crystal & space group & system & functional & result \\
\hline
Lu$_{3}$InC & Pm$\bar{3}$m & - & r2SCAN & mean density of states in a window of roughly ±0.2 eV centred on E$_{F}$ 0.095 states/eV per atom \\
HfVMo2N2 & Amm2 & on the lattice of TiVMo2N2 & HISS & mean density of states in a window of roughly ±0.2 eV centred on E$_{F}$ 0.403 states/eV per atom \\
MnFe$_{5}$Cd$_{4}$ & P4/mmm & keeping the MnFe$_{5}$Ga$_{4}$ lattice & r2SCAN & mean density of states in a window of roughly ±0.2 eV centred on E$_{F}$ 0.488 states/eV per atom; spin polarization ratio near the Fermi energy -29.13 %; maximum spin magnetic moment on a single atom 2.471 μB \\
Ti$_{2}$PdNiGa$_{4}$ & Amm2 & - & PBEsol & mean density of states in a window of roughly ±0.2 eV centred on E$_{F}$ 0.652 states/eV per atom \\
Ru$_{2}$DyBP & Cmcm & - & PBEsol & mean density of states in a window of roughly ±0.2 eV centred on E$_{F}$ 1.661 states/eV per atom; spin polarization ratio near the Fermi energy -70.85 %; maximum spin magnetic moment on a single atom 4.762 μB \\
CoNi$_{2}$Zn & P4/mmm & - & AM05 & mean density of states in a window of roughly ±0.2 eV centred on E$_{F}$ 1.410 states/eV per atom; Fermi velocity averaged over the Fermi surface 1.890 10⁵ m/s; spin polarization ratio near the Fermi energy -74.55 %; maximum spin magnetic moment on a single atom 1.435 μB \\
PbCdSn$_{2}$Se$_{4}$ & I4/mmm & keeping the PbCdSn$_{2}$S$_{4}$ lattice & AM05 & mean density of states in a window of roughly ±0.2 eV centred on E$_{F}$ 0.077 states/eV per atom \\
TaWMo$_{2}$C$_{4}$ & P3m1 & under biaxial strain of +2% in the (0001) plane, other dimensions fixed & LDA & mean density of states in a window of roughly ±0.2 eV centred on E$_{F}$ 0.357 states/eV per atom \\
Ni5SnAs2 & Immm & - & r²SCAN+rVV10 & mean density of states in a window of roughly ±0.2 eV centred on E$_{F}$ 0.636 states/eV per atom \\
Ti$_{2}$Ni$_{4}$SnGa & P4/mmm & - & AM05 & mean density of states in a window of roughly ±0.2 eV centred on E$_{F}$ 0.881 states/eV per atom \\
Hf$_{2}$CS MAX phase & - & - & r2SCAN & mean density of states in a window of roughly ±0.2 eV centred on E$_{F}$ 0.170 states/eV per atom \\
CoPd$_{7}$ & Fm$\bar{3}$m & keeping the CoFe$_{7}$ lattice & PBEsol & mean density of states in a window of roughly ±0.2 eV centred on E$_{F}$ 1.219 states/eV per atom; spin polarization ratio near the Fermi energy -22.21 %; Voigt–Reuss–Hill shear modulus 231.9 GPa; Hill-averaged Young's modulus 642.3 GPa; elastic tensor component C$_{11}$ 1084 GPa; elastic tensor component C$_{12}$ 849.8 GPa \\
GePtS$_{2}$Te$_{2}$ & P$\bar{3}$m1 & keeping the GeSnS$_{2}$Te$_{2}$ lattice & BEEF-vdW & mean density of states in a window of roughly ±0.2 eV centred on E$_{F}$ 0.370 states/eV per atom \\
YMnNiP$_{2}$ & I$\bar{4}$m2 & - & PBEsol+SOC & mean density of states in a window of roughly ±0.2 eV centred on E$_{F}$ 0.753 states/eV per atom \\
NbCu2 & Fd-3m & - & HSE06 & mean density of states in a window of roughly ±0.2 eV centred on E$_{F}$ 0.517 states/eV per atom; spin polarization ratio near the Fermi energy -43.75 %; Voigt–Reuss–Hill shear modulus 59.17 GPa; Hill-averaged Young's modulus 158.0 GPa; elastic tensor component C$_{11}$ 261.6 GPa; elastic tensor component C$_{12}$ 108.8 GPa \\
SiSb$_{3}$ & R$\bar{3}$m & - & HSE06 & mean density of states in a window of roughly ±0.2 eV centred on E$_{F}$ 0.263 states/eV per atom \\